Computed values

Calculations on USb2O6 (space group C2/m) with r2SCAN+D4 yield a calculated density of 7.17 g cm⁻³ and a formation energy ΔEcp relative to the most competing phases of 9 meV atom⁻¹.

With DFT-r2SCAN, we obtain for α-lithium aluminum oxide a calculated density of 3.43 g cm⁻³, a formation energy ΔEcp relative to the most competing phases of -86 meV atom⁻¹ and a cohesive energy of 5.68 eV/atom. When LiAlO2 (R-3m) is measured, the density is 3.41 g/cm³ (α).

Calculations on BaAgO2 (space group P4/mmm) with DFT-r2SCAN yield a calculated density of 6.87 g cm⁻³, a formation energy ΔEcp relative to the most competing phases of -16 meV atom⁻¹, a cohesive energy of 4.25 eV/atom and a Fermi-level density of states of 0.15 per eV per atom.

With DFT-r2SCAN, we obtain for Y15C19 (space group P4/mnc) a calculated density of 5.01 g cm⁻³, a formation energy ΔEcp relative to the most competing phases of 4 meV atom⁻¹, a cohesive energy of 6.54 eV/atom and a Fermi-level density of states of 0.25 per eV per atom.

With DFT-r2SCAN, we obtain for Ti2FeRu2Rh3B2 (space group Pbam) a calculated density of 9.11 g cm⁻³, a formation energy ΔEcp relative to the most competing phases of 20 meV atom⁻¹, a cohesive energy of 6.16 eV/atom and a Fermi-level density of states of 0.29 per eV per atom.

Calculations on Cs4Au3 (space group I-43d) with DFT-r2SCAN yield a calculated density of 5.91 g cm⁻³, a formation energy ΔEcp relative to the most competing phases of 14 meV atom⁻¹, a cohesive energy of 2.17 eV/atom and a Fermi-level density of states of 1.10 per eV per atom.

Calculations on Sc4C3 (space group I-43d) with r2SCAN+rVV10 yield a calculated density of 3.87 g cm⁻³, a formation energy ΔEcp relative to the most competing phases of -57 meV atom⁻¹ and a cohesive energy of 6.37 eV/atom.

Calculations on Ag16Cd7TcSi8O32 (space group P1) with DFT-r2SCAN yield a calculated density of 6.47 g cm⁻³, a formation energy ΔEcp relative to the most competing phases of 127 meV atom⁻¹ and a cohesive energy of 4.40 eV/atom.